compound & space group & system & functional & remark & result \\
\hline
AgCuZn₂ & I-4m2 & (100) surface, 7.4 Å film & DFT (r2SCAN) & - & density of states within about 0.2 eV of the Fermi level 0.297 states/eV per atom \\
NbNi₂ & Cmcm & (100) surface, 7.8 Å film & hybrid DFT (HSE06) & - & density of states within about 0.2 eV of the Fermi level 0.728 states/eV per atom \\
Pd₄AuCu & - & (110) slab, about 12 Å thick, with Cd for the outermost Au & hybrid DFT (HSE06) & - & density of states within about 0.2 eV of the Fermi level 0.523 states/eV per atom \\
In₂GaTe₃ & I4/mmm & - & TM & - & density of states within about 0.2 eV of the Fermi level 0.453 states/eV per atom \\
SrAgCu₂Sb₂ & P-3m1 & - & hybrid DFT (HSE06) & - & density of states within about 0.2 eV of the Fermi level 0.385 states/eV per atom \\
La2SnO & P4/nmm & - & hybrid DFT (HSE06) & - & density of states within about 0.2 eV of the Fermi level 0.185 states/eV per atom \\
Rb₃O₄F & I4/mmm & - & OFR2 & - & density of states within about 0.2 eV of the Fermi level 1.448 states/eV per atom \\
MgHfNiZn & F-43m & - & vdW-DF-cx & - & density of states within about 0.2 eV of the Fermi level 0.546 states/eV per atom; mean Fermi velocity 3.923 10⁵ m/s \\
VCo₂Si₃ & R3m & - & hybrid DFT (HSE06) & - & density of states within about 0.2 eV of the Fermi level 0.291 states/eV per atom \\
Zn2In3 & P4/mbm & - & DFT (r2SCAN) & - & density of states within about 0.2 eV of the Fermi level 0.387 states/eV per atom \\
Sc₂Hf₂N₃ & C2/m & - & OFR2 & - & density of states within about 0.2 eV of the Fermi level 0.301 states/eV per atom \\
Rh₂CoAl & Fm-3m & (110) surface, 8.3 Å film & hybrid DFT (HSE06) & - & density of states within about 0.2 eV of the Fermi level 0.220 states/eV per atom; largest spin moment on one atom 2.464 μB \\
TiRhCoSn & F-43m & (110) surface, 6.5 Å film & DFT (PBEsol) & not the ground state & density of states within about 0.2 eV of the Fermi level 0.622 states/eV per atom; spin polarisation near the Fermi level -2.45 % \\
Mn3Fe4 & I4mm & (100) surface, 4.9 Å film & DFT (PBEsol) & doubtful & density of states within about 0.2 eV of the Fermi level 1.321 states/eV per atom; spin polarisation near the Fermi level -3.21 %; largest spin moment on one atom 2.802 μB \\
TaMoN & P4/nmm & (110) surface, 6.5 Å film & HSE12s & - & density of states within about 0.2 eV of the Fermi level 0.366 states/eV per atom \\
ScTi₂Fe₃ & P4/mmm & (110) surface, 12.5 Å film & optPBE-vdW & - & density of states within about 0.2 eV of the Fermi level 0.941 states/eV per atom; spin polarisation near the Fermi level -40.12 %; largest spin moment on one atom 1.751 μB \\
YAl & - & (001) slab, about 11 Å thick, with Ga for the outermost Al & hybrid DFT (HSE06) & - & density of states within about 0.2 eV of the Fermi level 0.597 states/eV per atom \\
NbNi₂Al₅ & I4/mmm & (100) surface, 7.9 Å film & DFT (r2SCAN) & - & density of states within about 0.2 eV of the Fermi level 0.332 states/eV per atom \\
Ba2AuO4 & I4/mmm & (001) surface, 19.3 Å film & DFT (r2SCAN) & - & density of states within about 0.2 eV of the Fermi level 0.084 states/eV per atom \\
GdCuGa₃ & I4mm & (100) surface, 8.2 Å film & PBEsol+U & - & density of states within about 0.2 eV of the Fermi level 0.525 states/eV per atom; spin polarisation near the Fermi level -9.96 %; largest spin moment on one atom 6.955 μB \\
PtNi₄Cu₄ & I4/mmm & (100) surface, 11.4 Å film & DFT (PBEsol) & doubtful: a missing or small moment may come from starting with too little spin, or none & density of states within about 0.2 eV of the Fermi level 1.418 states/eV per atom \\
VZnGa₂ & I-4m2 & (100) surface, 7.3 Å film & hybrid DFT (HSE06) & doubtful: the cells may be in different spin or electronic states, so their differences needn't come from the stated change & density of states within about 0.2 eV of the Fermi level 0.403 states/eV per atom \\
TaSn₂ & P6₄22 & (0001) surface, 7.4 Å film & r2SCAN+SOC & - & density of states within about 0.2 eV of the Fermi level 0.921 states/eV per atom \\
Pd3Ni & I4/mmm & - & DFT (PBEsol) & - & density of states within about 0.2 eV of the Fermi level 1.646 states/eV per atom; mean Fermi velocity 2.653 10⁵ m/s; spin polarisation near the Fermi level -60.95 %; shear modulus (Hill average) 67.88 GPa; Young's modulus (Hill average) 183.4 GPa; elastic constant C11 252.6 GPa \\